Simulation summary

## self-trapped-hole peroxide state (q = +2) in a-In-Ga-Zn-O with In:Ga:Zn = 1:2:1, localized within a few Å of an O site at the valence band maximum, originally coordinated by three Zn at 1.89, 1.92 and 1.94 Å
DD-PBE0 results
remark: a learned potential made the glass; not checked against measurements, and a related check on crystals missed; a single hole may be bound too weakly; one site in one model; includes a lasting rearrangement of the glass
E_CBM - E(+2/+1): 1.87 eV
E(+2/+1) - E_VBM: 2.01 eV

## CCHCHCHCCCH2CO* → CH2CCCHCHCHC* + CO* on Rh(211)
RPBE//rev-vdW-DF2 results
remark: not checked against measurements
surface reaction energy ΔE, each adsorbate in its own cell: -1.18 eV

## monoclinic HfO2 (#14), hydrogen interstitial defect, charge 0, spin 1/2, about C1 symmetry, nucleus: O with 3 Hf at 2.04 to 2.14 Å and 1 H at 2.20 Å, 2.2 Å from the atom with the most spin
hybrid DFT (HSE06) results
remark: this charge is never the stable one
¹⁷O HFC principal value Aii (lowest in magnitude): -8.73 MHz
oxygen-17 hyperfine interaction tensor eigenvalue with the middle absolute value: -8.84 MHz
largest-magnitude principal value of the ¹⁷O hyperfine tensor: -41.3 MHz
core-polarization contribution to the ¹⁷O isotropic hyperfine coupling constant: 8.74 MHz

## silicon (100) surface (2×1) whose dimers each carry one hydrogen atom and one OH group, with all the groups on the same side of the row, C atom (in C4H8O; bonded to H, O and C, and to Si of the surface) of reacted butanal (inserted into a surface Si-Si bond), θ = 0.85 nm⁻²
HSE06 ΔSCF on r2SCAN+rVV10 geometries results
remark: not checked against measurements; other products may be lower
core-level C 1s binding-energy shift (relative to C bonded to H, O and C in gaseous butanal): -3.71 eV